| Crystal | System | Theory | Remark | Result |
|---|---|---|---|---|
| bare a-InGaZnO4 | In atom (bonded to 3 N, and to 2 O of the surface) of intact adsorbed In(NMe2)3, adsorbed at an areal density of 0.86/nm² | HSE06 ΔSCF on r2SCAN+rVV10 geometries | its lab check passed, but had no case like this; one small patch, and a learned potential made the glass | XPS chemical shift of In 3d5/2 from the substrate component 0.33 eV |
| bare Cu(111) surface | In atom (bonded to 3 C, and to 3 Cu of the surface) of intact adsorbed InMe3, adsorbed at an areal density of 1.14/nm² | PBEsol ΔSCF on r2SCAN+rVV10 geometries | not checked against measurements; at best metastable, as a reacted form is lower | core-level In 3d5/2 binding-energy shift (relative to In bonded to 3 C in gaseous InMe3, after adding the adsorbate-free surface's work function) -2.52 eV |
| fluorinated bixbyite In2O3(111), with 10.1 F per nm² | surface In atom (bonded to 2 F and 4 O; 2.1 Å below the surface's top heavy atom; one of 7 alike) | r2SCAN ΔSCF on r2SCAN+rVV10 geometries | its lab check passed, but had no case like this; one of several forms of this termination | XPS chemical shift of In 3d5/2 from the substrate component 0.66 eV; initial-state contribution to the In 3d5/2 core-level shift relative to the substrate peak 0.37 eV; In 3d5/2 XPS shift due to final-state effects, measured from the substrate's own peak 0.29 eV |
| OH-terminated amorphous SiO2 (4.1 OH nm⁻²) | In atom (in CH3In; bonded to C, and to 2 O of the surface) of the adsorbed product of the step O-H* + O-InMe2* → (O)2InMe* + CH4 (earlier: InMe3 binds at O-H and loses Me as CH4), adsorbed at an areal density of 0.69/nm² | PBEsol ΔSCF on r2SCAN+rVV10 geometries | not checked against measurements; one small patch, and a learned potential made the glass; the surface is metastable, as it has a lower form; the product may have lower forms | indium 3d5/2 core-electron binding energy relative to that of In bonded to 3 C in an isolated In(CH₃)₃ molecule 1.18 eV |
| (0001) surface of β-Si3N4 with NH2 and NH coverages of 6.0 and 6.0 nm⁻² | In atom (in CH5InN; bonded to N and C, and to 3 N of the surface) of the adsorbed product of the step N-InMe2* + NH3 → N-InMe(NH2)* + CH4 (earlier: InMe3 binds at N-H and loses Me as CH4), adsorbed at an areal density of 0.67/nm² | r2SCAN ΔSCF on r2SCAN+rVV10 geometries | not checked against measurements; the product may have lower forms | indium 3d5/2 core-electron binding energy relative to that of In bonded to 3 C in an isolated In(CH₃)₃ molecule -2.49 eV; initial-state part of the In 3d5/2 shift (relative to In bonded to 3 C in gaseous InMe3) -1.21 eV; final-state (screening) part of the In 3d5/2 shift (relative to In bonded to 3 C in gaseous InMe3) -1.28 eV |
| bare InP(110) | surface In atom (bonded to 3 P, and to O of the adsorbate; 0.5 Å below the adsorbate-free surface's top heavy atom) beside intact adsorbed MeOH, coverage 0.68 per nm² | HSE06 ΔSCF on r2SCAN+rVV10 geometries | its lab check passed, but had no case like this | XPS chemical shift of In 3d5/2 from the substrate component 0.13 eV |
| gaseous indium tribromide (InBr3) | In atom (bonded to 3 Br), isolated molecule | PBEsol ΔSCF on r2SCAN+rVV10 geometries | its lab check passed, but lacked some of these elements | indium 3d5/2 core-electron binding energy relative to that of In bonded to 3 C in an isolated In(CH₃)₃ molecule 2.27 eV |
| hydroxylated (0001) surface of wurtzite ZnO with 5.6 bridging OH groups per nm² | In atom (in CH4InO; bonded to O and C, and to 2 O of the surface) of the adsorbed product of the step O-InMe2* + H2O → O-InMe(OH)* + CH4 (earlier: InMe3 binds at O-H and loses Me as CH4), adsorbed at an areal density of 0.92/nm² | r2SCAN ΔSCF on r2SCAN+rVV10 geometries | not checked against measurements; the slab has an unscreened polarization field; the product may have lower forms | indium 3d5/2 core-electron binding energy relative to that of In bonded to 3 C in an isolated In(CH₃)₃ molecule -2.66 eV; initial-state part of the In 3d5/2 shift (relative to In bonded to 3 C in gaseous InMe3) -1.49 eV; final-state (screening) part of the In 3d5/2 shift (relative to In bonded to 3 C in gaseous InMe3) -1.17 eV |
| bare CoSi2(111), ending in a Si-Co-Si trilayer | In atom (bonded to 3 Cl, and to Co and Si of the surface) of intact adsorbed InCl3, coverage 0.91 per nm² | PBEsol ΔSCF on r2SCAN+rVV10 geometries | not checked against measurements; at best metastable, as a reacted form is lower | ΔBE(In 3d5/2) vs. In bonded to 3 Cl in gas-phase InCl3, after adding the work function Φ of the adsorbate-free surface -3.35 eV |
| gaseous chlorodimethylindium (InMe2Cl) | In atom (bonded to 2 C and Cl), in the isolated-molecule limit | RPBE ΔSCF on r2SCAN+rVV10 geometries | its lab check passed, but lacked some of these elements | indium 3d5/2 core-electron binding energy relative to that of In bonded to 3 C in an isolated In(CH₃)₃ molecule 0.94 eV |
| bare Ru(0001) | In atom (in CH3In; bonded to C, and to 3 Ru of the surface) of reacted InMe3 (split into CH3In (on Ru) and 2 × CH3 (on Ru)), coverage 0.99 per nm² | RPBE ΔSCF on r2SCAN+rVV10 geometries | not checked against measurements; other products may be lower | core-level In 3d5/2 binding-energy shift (relative to In bonded to 3 C in gaseous InMe3, after adding the adsorbate-free surface's work function) -1.80 eV |
| gaseous tris(dimethylamido)indium (In(NMe2)3) | In atom (bonded to 3 N), in the isolated-molecule limit | PBEsol ΔSCF on r2SCAN+rVV10 geometries | its lab check passed, but lacked some of these elements | indium 3d5/2 core-electron binding energy relative to that of In bonded to 3 C in an isolated In(CH₃)₃ molecule -0.44 eV |
| fluorinated monoclinic HfO2(-111) surface (18.3 F/nm²) | In atom (in C2H6In; bonded to 2 C, and to 2 F of the surface) of reacted InMe3 (split into C2H6In (on F) and CH3 (on Hf)), adsorbed at an areal density of 0.76/nm² | r2SCAN ΔSCF on r2SCAN+rVV10 geometries | not checked against measurements; the surface is metastable, as it has a lower form; other products may be lower | indium 3d5/2 core-electron binding energy relative to that of In bonded to 3 C in an isolated In(CH₃)₃ molecule 1.63 eV; initial-state part of the In 3d5/2 shift (relative to In bonded to 3 C in gaseous InMe3) 2.45 eV; final-state (screening) part of the In 3d5/2 shift (relative to In bonded to 3 C in gaseous InMe3) -0.82 eV |
| bare Al(111) surface | In atom (in C2H6In; bonded to 2 C, and to 2 Al of the surface) of reacted InMe3 (split into C2H6In (on Al) and CH3 (on Al)), adsorbed at an areal density of 0.91/nm² | r2SCAN ΔSCF on r2SCAN+rVV10 geometries | not checked against measurements; other products may be lower | core-level In 3d5/2 binding-energy shift (relative to In bonded to 3 C in gaseous InMe3, after adding the adsorbate-free surface's work function) -2.63 eV; initial-state part of the In 3d5/2 shift (relative to In bonded to 3 C in gaseous InMe3, after adding the adsorbate-free surface's work function) 0.46 eV; final-state (screening) part of the In 3d5/2 shift (relative to In bonded to 3 C in gaseous InMe3, after adding the adsorbate-free surface's work function) -3.09 eV |